First-principles data

pristine tungsten (110) substrate, surface W atom (bonded to 10 W, and to Al of the adsorbate; level with the adsorbate-free surface's top heavy atom; one of 3 alike) beside reacted AlMe3 (split into CH3Al (on W) and 2 × CH3 (on W)), θ = 0.88 nm⁻²; r2SCAN+rVV10 (remark: other products may be lower); minimum bond distance r_min(W–W) 2.68 angstrom; largest bond length d(W–W) 3.25 angstrom; W(surface)-Al(adsorbate) bond distance 2.61 angstrom